Simulation summary

a-In-Ga-O (cation ratio In:Ga = 1:2), O atom (neighbours Ga at 1.90 Å (which has 5 O), Ga at 1.91 Å (5 O), In at 2.15 Å (5 O)), quenched structure 5, no defects, broadening of 1 eV, energy axis shifted so the ZnO peak matches experiment by LAK with a full core hole on r²SCAN geometries (remark: such values missed their lab check; a learned potential made the glass) => X-ray absorption onset E_onset at the O K edge (0.25 Mb criterion) 531.88 eV, centre of gravity of the oxygen K-edge X-ray absorption spectrum over 528–548 eV 539.12 eV, oxygen K-edge absorption peak energy (1st of 3 peaks) 534.1 eV, absorption peak position E_peak at the O K edge (peak 2 of 3) 537.2 eV, photon energy at the 3rd of 3 O K-edge absorption maxima 541.0 eV
amorphous In-Ga-Zn oxide (In:Ga:Zn = 2:3:1), O atom (neighbours Ga at 1.80 Å (which has 5 O), In at 2.04 Å (6 O), Zn at 2.13 Å (6 O)), defect-free, quenched sample 1, 1 eV broadening, energy scale calibrated to ZnO's measured peak by r²SCAN with half a core hole (remark: such values missed their lab check; a learned potential made the glass) => X-ray absorption onset E_onset at the O K edge (0.25 Mb criterion) 531.87 eV, centre of gravity of the oxygen K-edge X-ray absorption spectrum over 528–548 eV 539.11 eV, oxygen K-edge absorption peak energy (1st of 4 peaks) 534.6 eV, absorption peak position E_peak at the O K edge (peak 2 of 4) 538.6 eV, photon energy at the 3rd of 4 O K-edge absorption maxima 540.2 eV, oxygen K-edge absorption peak energy (4th of 4 peaks) 544.8 eV
amorphous In-Ga oxide (In:Ga = 1:1), O atom (neighbours Ga at 1.94 Å (which has 4 O), Ga at 1.95 Å (4 O), Ga at 2.17 Å (5 O), In at 2.25 Å (5 O)), defect-free, quenched sample 8, 1 eV broadening, energy scale calibrated to ZnO's measured peak by r²SCAN with a full core hole (remark: such values missed their lab check; a learned potential made the glass) => X-ray absorption onset E_onset at the O K edge (0.25 Mb criterion) 532.96 eV, centre of gravity of the oxygen K-edge X-ray absorption spectrum over 528–548 eV 538.23 eV, oxygen K-edge absorption peak energy (1st of 2 peaks) 534.9 eV, absorption peak position E_peak at the O K edge (peak 2 of 2) 538.2 eV
amorphous In-Ga-Zn oxide (In:Ga:Zn = 2:2:1), O atom (neighbours Ga at 1.87 Å (which has 4 O), Zn at 1.97 Å (4 O), Zn at 2.07 Å (5 O), In at 2.36 Å (6 O)), defect-free, quenched sample 7, 1 eV broadening, energy scale calibrated to ZnO's measured peak by r²SCAN with a full core hole (remark: such values missed their lab check; a learned potential made the glass) => X-ray absorption onset E_onset at the O K edge (0.25 Mb criterion) 532.57 eV, centre of gravity of the oxygen K-edge X-ray absorption spectrum over 528–548 eV 538.24 eV, O K-edge absorption peak energy (single peak) 536.9 eV